Computed values

Task: estimate the r²SCAN+rVV10//rev-vdW-DF2 result for the reaction Sc(Me-amd)Cp2* + H* → Sc(Me-amd)(Cp)* + CpH* on Sc/Si-terminated ScSi(010) (axes c < a < b) (Me-amd: N,N'-dimethylacetamidinate) (remark: this method puts whole depositions too far uphill; an adsorbate's ring lies on the surface, and has nearly left its metal).
Answer: reaction energy at infinite separation of the adsorbed species 0.37 eV

Task: estimate the rev-vdW-DF2 result for the reaction Ru(acac)* + H* → Ru* + Hacac* on Al/Ru-terminated RuAl(110) (Hacac: acetylacetone (enol), acac: acetylacetonate) (remark: this method puts whole depositions too far uphill).
Answer: reaction energy at infinite separation of the adsorbed species 0.75 eV